TaGa2SbO8 (Cmmm) by r2SCAN meta-GGA → unit-cell edge length a 6.420 Å, lattice constant b 6.611 Å, c-axis lattice parameter 6.118 Å, D_calc 7.292 g cm⁻³, avg. NN distance rNN 1.974 Å
Mg4ZnS3Se2 (Cm) by DFT (PBEsol) → CBM effective mass 0.21 mₑ
Br2ICl (C2/m), +3% biaxial strain in the (001) plane by M11-L → theoretical bandgap energy 1.6 eV
Ru-Pt-Al compound Ru2PtAl3 (Cmmm) by HSE06 hybrid DFT → ΔEf -1.1 eV atom⁻¹
francium molybdenum copper iodide Fr2MoCuI6 (Fm-3m), 1 GPa by PBE0 (remark: not the ground state; doubtful: the step to a band edge, which was taken from another method's bands, may not hold here) → theoretical bandgap energy 2.0 eV
silver gallium ditelluride (AgGaTe2) (R3m), same cell size and shape as AgInTe2 by DFT (PBEsol) → density of states within about 0.2 eV of the Fermi energy 0.281 states/eV per atom, average vF 3.398 10⁵ m/s
Co-Ni-Pt-Cu compound Co4Ni5PtCu2 (I4/mmm) by HSE06 hybrid DFT → density of states within about 0.4 eV of the Fermi energy 0.330 states/eV per atom, spin polarisation near the Fermi level -38.29 %, maximum atom-resolved spin moment 2.239 μ_B, formation energy referenced to the P4/mmm phases of Co2Pt3Cu and Co2Ni3Cu -28.39 meV per atom
CsHBrI (Pm) by r2SCAN meta-GGA → static dielectric constant 7
CuPtSbS2 (Cmc21) by DFT (PBEsol) → softest optical mode frequency at q = 0 (negative if unstable) 69.44 cm-1
Mg-Cu-Sn compound MgCu2Sn (P4/mmm) by MS1 → density of states within about 0.2 eV of the Fermi energy 0.288 states/eV per atom
Ca-Pt-Sn compound Ca2Pt2Sn (Immm) by HSE06 hybrid DFT → theoretical bandgap energy 0.0 eV
B6Ge (R-3m) by HISS → cell volume per atom 9 A^3/atom
Bi4S4Br2ICl (Fmm2) by rVV10 (remark: doubtful: it relaxed to a cell whose proportions differ from the given one's by over 8%) → cell volume per atom 32 A^3/atom
titanium vanadium carbide TiV2C (Cmcm) by DFT (PBEsol) → elastic Debye temperature θD 672.0 K
In-Cu-Ag compound In2CuAg (Pm) by HISS → theoretical bandgap energy 0.0 eV
cobalt monotelluride (CoTe) (P63/mmc), same cell size and shape as CrTe by HSE06 hybrid DFT → maximum atom-resolved spin moment 2.689 μ_B